α-Ga2O3 (space group R-3c) by r2SCAN+rVV10 => ρ 6.50 g cm⁻³, decomposition energy ΔEd (compound minus competing phases) 6 meV/atom, cohesive energy per atom 5.06 eV per atom; vs experimental value: density = 6.44 g/cm³ (corundum, calculated from unit cell); Ga2O3 (C2/m): cohesive energy = 4.94 eV per atom (heats of formation)
CuCd24Be7Se32 (space group P-43m) by r2SCAN+rVV10 => ρ 5.50 g cm⁻³, decomposition energy ΔEd (compound minus competing phases) 44 meV/atom, cohesive energy per atom 3.04 eV per atom
Y7FeAl24O48 (space group C2) by r2SCAN meta-GGA => heat of formation -3.4 eV per atom
MgHgSe2 (space group P-4m2) by r2SCAN+rVV10 => ionisation energy of a hydrogen-like donor 10.0 meV, donor Bohr radius 54.5 angstrom, static dielectric constant for point-charge screening 13.3
cubic Laves phase ZrW2, (2 1 1) slab by r2SCAN meta-GGA => surface formation energy 3.3 J m-2
Cu2ZnSnSe2S2 (space group Fmm2) by r2SCAN+rVV10 => magnetic moment 0.0 μB per atom
monoclinic GeP, Al_{i} center by the study of a defect (r2SCAN+rVV10, against HSE06's band edges) => ΔEf of the defect at midgap under optimal growth conditions for its formation 2.58 eV, ΔEf of the interstitial (EF at mid-gap, μ of the pure element) 1.16 eV
Li2SrSnTe4 (space group I-42m) by r2SCANh => heat of formation -1.1 eV per atom
Nb8Rh (space group R-3), (3-2-12) surface by r2SCAN meta-GGA => work function φ 3.8 eV
Hf15TiO32 (space group Im-3m) by r2SCAN meta-GGA => cell volume per atom 11 Å3/atom
Zr5N2 (space group C2/c) by r2SCAN meta-GGA => cell volume per atom 17 Å3/atom
Ag2ZrF7 (space group P2_1/c) by r2SCAN+rVV10 => magnetic moment 0.1 μB per atom
Ca3Ga2O6 (space group I4/mmm) by HISS => calculated electronic band gap at the HISS level 4.23 eV, calculated difference between the lowest direct and fundamental band gaps (E_dir − Eg) in HISS 0.86 eV
Li5Ag4 (space group I4/mmm) by r2SCAN meta-GGA => elastic shear modulus 14 GPa, E 37 GPa
KIn2Ga2 (space group I4/mmm) by r2SCAN+rVV10 => bulk modulus B0 41 GPa
GeSe2 (space group Fdd2) by HSE06 with spin-orbit coupling => ΔEg (smallest vertical gap minus band gap, HSE06 with SOC) 0.03 eV, HSE06 band gap reduction due to spin-orbit coupling 0.06 eV